{"compound": "Mo2WN3", "space_group": "Cmc21", "method": "PBEsol", "density of electronic states g(E) within roughly 0.4 eV on either side of the Fermi level [states/eV per atom]": 0.454}
{"compound": "AlGa5N5P", "space_group": "P3m1", "system": "under +1.5% shear between [1-100] and [11-20]", "method": "revPBE+D3(BJ)", "density of electronic states g(E) within roughly 0.4 eV on either side of the Fermi level [states/eV per atom]": 0.046}
{"compound": "Ti5ZrN6", "space_group": "C2/m", "system": "+1.5% axial strain along [100] at fixed cross-section", "method": "LDA", "density of electronic states g(E) within roughly 0.4 eV on either side of the Fermi level [states/eV per atom]": 0.418}
{"compound": "Ir7Ti4Ge6", "space_group": "Im-3m", "method": "PBE", "density of electronic states g(E) within roughly 0.4 eV on either side of the Fermi level [states/eV per atom]": 0.561}
{"compound": "RuNiCuAl3", "space_group": "Cmcm", "method": "LDA", "density of electronic states g(E) within roughly 0.4 eV on either side of the Fermi level [states/eV per atom]": 0.446}
{"compound": "Ni9Pt2Fe", "space_group": "P4/mmm", "system": "+1% uniaxial strain parallel to [001]", "method": "PBEsol", "density of electronic states g(E) within roughly 0.4 eV on either side of the Fermi level [states/eV per atom]": 1.301, "spin polarisation in the vicinity of the Fermi level [%]": -55.41, "maximum local spin moment [Bohr magnetons]": 2.856}
{"compound": "TaTiC2", "space_group": "Imma", "method": "RPBE", "density of electronic states g(E) within roughly 0.4 eV on either side of the Fermi level [states/eV per atom]": 0.286}
{"compound": "Ti2Mo2C3Si", "space_group": "P63/mmc", "system": "-2.4% biaxial strain in the (0001) plane, other dimensions held", "method": "PBE", "density of electronic states g(E) within roughly 0.4 eV on either side of the Fermi level [states/eV per atom]": 0.449, "strain energy [meV per atom]": 24.21, "direction-averaged in-plane stress σip (positive for tension) [GPa]": -14.50}
{"compound": "Zr2TiMoSe8", "space_group": "P2/m", "method": "r²SCAN+rVV10", "density of electronic states g(E) within roughly 0.4 eV on either side of the Fermi level [states/eV per atom]": 0.423}
{"compound": "Al4GaHgSe8", "space_group": "F-43m", "method": "r2SCAN", "density of electronic states g(E) within roughly 0.4 eV on either side of the Fermi level [states/eV per atom]": 0.135}
{"compound": "Pt2SnTaTe8", "space_group": "P2/m", "system": "(001) plane strained biaxially by +0.75%", "method": "r²SCAN+D3(BJ)", "density of electronic states g(E) within roughly 0.4 eV on either side of the Fermi level [states/eV per atom]": 0.503, "strain energy [meV per atom]": 0.558, "direction-averaged in-plane stress σip (positive for tension) [GPa]": 0.497}
{"compound": "NbW3S8", "space_group": "Cm", "system": "-2% uniaxial strain along [010]", "method": "rev-vdW-DF2", "density of electronic states g(E) within roughly 0.4 eV on either side of the Fermi level [states/eV per atom]": 0.326, "strain energy [meV per atom]": 5.207, "uniaxial tensile stress (negative in compression) [GPa]": -4.532}
{"compound": "LiF2", "system": "2D sheet, cell parameters taken from AgF2", "method": "BLYP", "density of electronic states g(E) within roughly 0.4 eV on either side of the Fermi level [states/eV per atom]": 0.210}
{"compound": "B1 cadmium selenide", "system": "initial structure: rock salt", "method": "LDA (VWN)", "remark": "doubtful", "density of electronic states g(E) within roughly 0.4 eV on either side of the Fermi level [states/eV per atom]": 0.203}
{"compound": "CrS2", "space_group": "Fd-3m", "system": "started as R-3m", "method": "PBEsol", "density of electronic states g(E) within roughly 0.4 eV on either side of the Fermi level [states/eV per atom]": 0.683, "spin polarisation in the vicinity of the Fermi level [%]": 79.28, "maximum local spin moment [Bohr magnetons]": 2.190}
{"compound": "AlTi2La3O9", "space_group": "P-3m1", "method": "AM05", "density of electronic states g(E) within roughly 0.4 eV on either side of the Fermi level [states/eV per atom]": 0.387, "maximum local spin moment [Bohr magnetons]": 0.001}